Computed values

bare W(110) surface, reaction ZrCp(NMe2)3 → C11H22N3Zr* + H* (by C-H scission; ZrCp(NMe2)3 = (cyclopentadienyl)tris(dimethylamido)zirconium) at a full inhibitor layer of butanethiol (bound by BuSH → C4H9S* + ½ H2; 6.1 per nm²), less one molecule per cell,, 1.48 nm² periodic slab model by optB88-vdW//r²SCAN+rVV10 (remark: not checked against measurements; from a constrained structure, not a true saddle; the reference layer relaxed to a lower form) → apparent barrier (transition state vs. separated reactants) 4.37 eV, activation barrier relative to the adsorbed state 5.21 eV, ETS(inhibited) − ETS(uninhibited), each at its best site 7.19 eV
wurtzite CoO(0001) with 5.7 bridging OH per nm² (a model of cobalt's native oxide), reaction Ru(tmm)(CO)3 → Ru(tmm)(CO)2* + CO (Ru(tmm)(CO)3 = tricarbonyl(trimethylenemethane)ruthenium) at a full inhibitor layer of butylphosphonic acid (bound by BuPO3H2 → PC4H10O3* + H*; 2.8 per nm²), less one molecule per cell,, 1.40 nm² cell by r²SCAN+rVV10 (remark: not checked against measurements; an unconfirmed saddle) → apparent barrier (transition state vs. separated reactants) 0.78 eV, activation barrier relative to the adsorbed state 1.75 eV, ETS(inhibited) − ETS(uninhibited), each at its best site 0.09 eV
bare (100) face of TiN, reaction Mo(CO)6 → Mo(CO)5* + CO* at a full inhibitor layer of pyrrole (bound by pyrrole → C4H4N* + ½ H2; 3.9 per nm²), A = 1.78 nm², P = 10 Pa by transition-state theory on rev-vdW-DF2//r²SCAN+rVV10 (remark: not checked against measurements; from a constrained structure, not a true saddle; the inhibitors move aside, over an unknown barrier; with estimated vibrations) → log10 of the first-order rate constant for reaction of the adsorbed species, in s⁻¹, at 250 °C -9.3
amorphous TiO2 at an OH density of 4.1 per nm² on which Mo(cht)(CO)3 has bound as O-Mo(CO)3(cht·H)* by taking H from a surface O-H*, reaction Mo(CO)3(cht·H)* + H2 → Mo(CO)2(cht·H)(H2)* + CO, A = 1.46 nm², P = 10 Pa by transition-state theory on optB88-vdW//r²SCAN+rVV10 (remark: not checked against measurements; a lower path may exist; one patch of a glass that a learned potential made; the ligand could probably leave far faster unaided) → activation energy of the reaction from the adsorbed state, from the local Arrhenius slope at 250 °C 0.90 eV, log10 of the first-order rate constant for reaction of the adsorbed species, in s⁻¹, at 250 °C 8.5, log10 of the reactive sticking coefficient at 250 °C -9.9